Calculated properties

Q: What does GW (G0W0@PBE) give for CdTiO3 (Pnma)?
A: The onset of strong absorption (10 per μm) is 4.024 eV, the reflectance at 589 nm is 17.60 %, the refractive index at 589 nm is 2.445, the extinction coefficient at 589 nm is 0.000, the refractive index at 193 nm is 1.812 and the extinction coefficient at 193 nm is 1.098.